Computed values

PBEsol + non-self-consistent spin-orbit coupling on rescaled r2SCAN geometries run on cubic W [Im-3m], unsupported (110) film with a thickness of 2.92 nm, made, conduction along [1-1-1] at 300 K, 13 atomic planes thick (remark: not checked against measurements) finished: ballistic conductance per width (Fermi level shifted by -0.2 eV) = 33.0 G₀/nm, ballistic conductance per width (Fermi level shifted by -0.1 eV) = 33.6 G₀/nm, ballistic conductance per width (Fermi level shifted by +0.1 eV) = 37.5 G₀/nm, ballistic conductance per width (Fermi level shifted by +0.2 eV) = 40.1 G₀/nm
RPBE on rescaled r2SCAN geometries run on tetragonal CuAl2 [I4/mcm], unsupported (110) film with a thickness of 1.98 nm, made, atomic layers: 19, termination: Al on Cu (both faces), unrelaxed first interlayer spacing: 0.77 Å, temperature: 300 K, current direction: [001] (remark: not checked against measurements) finished: ballistic conductance per width = 26.8 G₀/nm, ballistic conductance per cross-sectional area = 1.03 ×10¹⁵ S/m², ratio to the bulk's ballistic conductance per area = 0.912, ratio to the bulk's conductivity (at the same constant relaxation time) = 0.800
RPBE on rescaled r2SCAN geometries run on cubic IrAl [Pm-3m], unsupported (100) film with a thickness of 0.75 nm, made, 5-atomic-layer slab, Al termination on both surfaces, 300 K, current ∥ [011] (remark: not checked against measurements) finished: ballistic conductance per width = 4.71 G₀/nm, ballistic conductance per cross-sectional area = 0.482 ×10¹⁵ S/m², ratio to the bulk's ballistic conductance per area = 1.50, ratio to the bulk's conductivity (at the same constant relaxation time) = 0.883, share of the ballistic conductance in the better-conducting spin channel = 50 %
DFT-r2SCAN run on Al3Sc [Pm-3m], free-standing 1.18 nm thick (111) film, 5 atomic layers, 300 K, current along [10-1] (remark: not checked against measurements) finished: ballistic conductance per width = 5.18 G₀/nm, ballistic conductance per cross-sectional area = 0.340 ×10¹⁵ S/m², ratio to the bulk's ballistic conductance per area = 0.595, ratio to the bulk's conductivity (at the same constant relaxation time) = 0.329
DFT-r2SCAN run on cubic Au [Fm-3m], unsupported (100) film with a thickness of 3.1 nm, made, conduction along [011] at 300 K, 15 atomic planes thick (remark: not checked against measurements) finished: ballistic conductance per width (Fermi level shifted by -0.2 eV) = 34.3 G₀/nm, ballistic conductance per width (Fermi level shifted by -0.1 eV) = 34.9 G₀/nm, ballistic conductance per width (Fermi level shifted by +0.1 eV) = 35.1 G₀/nm, ballistic conductance per width (Fermi level shifted by +0.2 eV) = 35.1 G₀/nm
DFT-PBEsol run on cubic CoAl [Pm-3m], unsupported (110) film with a thickness of 0.8 nm, made, thickness: 4 atomic layers, top-side adsorbate: ordered F at 8.9 atoms/nm², temperature: 300 K, transport direction: [1-10] (remark: not checked against measurements) finished: ballistic conductance per width = 4.53 G₀/nm, ballistic conductance per cross-sectional area = 0.439 ×10¹⁵ S/m², ratio to the bulk's ballistic conductance per area = 1.01, ratio to the bulk's conductivity (at the same constant relaxation time) = 0.408, ratio to the clean film's ballistic conductance (along the same crystal direction) = 0.786
RPBE on rescaled r2SCAN geometries run on cubic Al [Fm-3m], unsupported (111) film with a thickness of 1.15 nm, made, thickness: 5 atomic layers, top-side adsorbate: ordered Cl at 7.3 atoms/nm², temperature: 300 K, transport direction: [1-21] (remark: not checked against measurements; the adsorbed atoms are so close that they probably repel and overlap) finished: ballistic conductance per width (Fermi level shifted by -0.2 eV) = 13.5 G₀/nm, ballistic conductance per width (Fermi level shifted by -0.1 eV) = 13.1 G₀/nm, ballistic conductance per width (Fermi level shifted by +0.1 eV) = 15.0 G₀/nm, ballistic conductance per width (Fermi level shifted by +0.2 eV) = 14.6 G₀/nm
PBEsol + non-self-consistent spin-orbit coupling on rescaled r2SCAN geometries run on hexagonal WC [P-6m2], unsupported (0001) film with a thickness of 0.99 nm, made, 7-atomic-layer slab, W termination on both surfaces, 300 K, current ∥ [1-100] (remark: not checked against measurements) finished: ballistic conductance per width = 6.77 G₀/nm, ballistic conductance per cross-sectional area = 0.530 ×10¹⁵ S/m², ratio to the bulk's ballistic conductance per area = 1.78, ratio to the bulk's conductivity (at the same constant relaxation time) = 1.79